Simulation summary

Crystal, Space group, System, Method, Result
Cs2PdAg2, Immm, -, r²SCAN, density 6.16 g cm⁻³; energy relative to competing phases 89 meV/atom; energy of cohesion 2.20 eV atom⁻¹; total DOS at the Fermi energy 0.32 per eV per atom
SrCu2O2, I41/amd, -, HSE, "a-axis lattice thermal conductivity at room temperature (BTE, HSE06) 2.20 W m-1 K-1; bb component of the lattice thermal conductivity tensor at room temperature (BTE with HSE06 force constants) 2.20 W m-1 K-1; c-axis lattice thermal conductivity at room temperature from the Boltzmann transport equation with HSE06 2.44 W m-1 K-1; phonon mean free path at 50% cumulative lattice thermal conductivity at room temperature (BTE, HSE06) 10.9 nm; isotropic average of κ_l at room temperature in the absence of isotopic disorder (HSE06 Boltzmann transport calculation) 2.29 W m-1 K-1; proportion of heat-carrying phonon scattering due to 4-phonon interactions at room temperature (Peierls-Boltzmann equation, HSE06 hybrid functional) 20.5 %"
BaY2MgO5, Immm, -, HSE, calculated energy band gap 4.49 eV
CaGaON, Pca21, "temperature: 300, mass of: Ga, mass: 114.8", "Boltzmann equation in r2SCAN, with Ga's mass set to 114.8", "wave-like tunneling fraction of the lattice thermal conductivity at room temperature from the Boltzmann transport equation in r2SCAN with the mass of one element altered 7.46 %; four-phonon scattering fraction for heat-carrying modes at room temperature from the Boltzmann transport equation with r2SCAN and an altered atomic mass for one element 8.7 %; mean free path Λ_50 at which the normalized cumulative κ_lat reaches 0.5 (r²SCAN BTE, one element's mass modified, T = 300 K) 14.0 nm; BTE-calculated LTC along the a axis at room temperature using r2SCAN with one element assigned a different mass 7.54 W m-1 K-1; b-axis lattice thermal conductivity at room temperature (BTE, r2SCAN) with the atomic mass of one element changed 5.58 W m-1 K-1; c-axis lattice thermal conductivity at room temperature from the Boltzmann transport equation in r2SCAN with the atomic mass of one element altered 8.41 W m-1 K-1"
LiCuAl2Te4, I-4, -, r2SCAN+rVV10, K_0 44 GPa
Ba5In6O14, Cmc21, -, r²SCAN, K_0 62 GPa
Ba6CuAg, P-31c, -, r²SCAN, "r2SCAN plasma frequency 1.63 eV; 300 K resistivity of 8-nm-wide square nanowires calculated with the r²SCAN functional 145.5 micro-ohm cm; phonon contribution to the resistivity at 77 K (Ziman formula, r2SCAN meta-GGA) 40.04 micro-ohm cm; electron momentum relaxation time at room temperature (Drude model) 11.1 fs; temperature coefficient of the phonon-limited resistivity at room temperature in r2SCAN 0.336 % per K; r2SCAN electrical resistivity anisotropy ratio (max/min) 1.90"
NdB, Cmcm, -, rev-vdW-DF2, density 6.39 g cm⁻³; energy relative to competing phases 39 meV/atom; total DOS at the Fermi energy 0.74 per eV per atom
SrHgS2, R-3m, -, HSE, calculated lowest direct bandgap 3.84 eV; density 4.28 g cm⁻³; energy relative to competing phases 36 meV/atom
Sr3Ta2O8, R-3m, -, r²SCAN, V/N 15.7 Å³/atom
Ba3CoTa2O9, P-3m1, -, Boltzmann equation in the hybrid HSE06, "HSE06 BTE fraction of phonon thermal conductivity arising from intermode tunneling at room temperature 8.59 %; avg. phonon linewidth/frequency (300 K, BTE, HSE06) 1.78 %"
BaCu2GeS4, P3121, -, HSE, highest principal lattice thermal conductivity at room temperature from the Peierls–Boltzmann equation with the HSE06 hybrid functional 1.59 W m-1 K-1